DFT results

revTPSS gives the (110) surface plane of tetragonal silver metaborate (AgBO2) (I-42d, No. 122) (8.2 Å thick) (remark: doubtful: it includes the strain energy of another functional's geometry) a surface energy of 0.40 J/m².
MACE-MPA-0 (machine-learned potential) gives the (110) surface plane of tetragonal Cu5Mo (P4/mmm, No. 123) (3.6 Å thick) a surface energy of 1.56 J/m².
r2SCAN predicts that the (010) surface plane of orthorhombic GeNiPd5Si2 (Amm2, No. 38) (16.9 Å thick) has a surface energy of 1.52 J/m².
r²SCAN+D4 predicts that the (100) surface plane of orthorhombic Cu2Se3Si (Cmc21, No. 36) (11.5 Å thick) (remark: doubtful: it includes the strain energy of another functional's geometry) has a surface energy of 0.34 J/m².